Formula & Symmetry & Case & Method & Remark & γ_surf [J m-2] \\
\hline
AgCdAlTe3 & I-42d & (001) surface & r2SCAN & - & 0.3 \\
La3BeAlS7 (10-12) & P63 & - & r2SCAN & - & 0.7 \\
BaGa2O4 (010) & Pmmn & - & r2SCAN & - & 1.0 \\
MgTiGa2 & P4/mmm & (001) surface & r2SCAN & - & 1.0 \\
Cd2CoBr6 (11-22) & P-31m & - & r²SCAN+rVV10 & - & 0.3 \\
Na2Pb3Br8 (0001) & R-3m & - & r²SCAN+rVV10 & - & 0.2 \\
Sc3CuAl3Si2 (21-31) & P-62m & - & r2SCAN & - & 1.5 \\
rock-salt VH & Fm-3m & (110) surface & r2SCAN & - & 2.2 \\
As4S4 (112) & C2/c & - & r²SCAN+rVV10 & - & 0.2 \\
Ag4(SO4)Te & P213 & (110) surface & r2SCAN & - & 0.5 \\
PrRu4Sb12 (301) & Im-3 & - & r2SCAN & - & 1.0 \\
SbBr3 & Pnma & (120) surface & r²SCAN+rVV10 & - & 0.2 \\
ordered HfSe1.5S1.5 (001) & Pm & - & r²SCAN+rVV10 & - & 0.2 \\
LaHo2Si4 (112) & Immm & - & r2SCAN & - & 1.1 \\
Cd2InBi5 (11-1) & Cm & - & r²SCAN+rVV10 & - & 0.4 \\
SrPd6Ga4 (10-11) & P-6m2 & - & r2SCAN & - & 1.2 \\
NaAg15Al16Te8Se24 (11-2) & P1 & - & r2SCAN & - & 0.4 \\
CaPd2Au3 (11-21) & P6/mmm & - & r2SCAN & perhaps lowered by a distortion & 1.1 \\
Sr4Hg3Sb (101) & I4/mmm & - & r2SCAN & - & 0.6 \\
Pt2NiGe (311) & Fmmm & without spin polarization & r2SCAN & - & 1.6 \\
TiRh (211) & P4/mmm & - & r2SCAN & - & 2.1 \\
Zr3Si & P42/n & (001) surface & PBEsol & - & 1.9 \\
L12 Ni3Ge (111) & - & without spin polarization & PBEsol & - & 2.0 \\
La2MgRh4Ge3 & P-4m2 & (104) surface & r2SCAN & - & 1.3 \\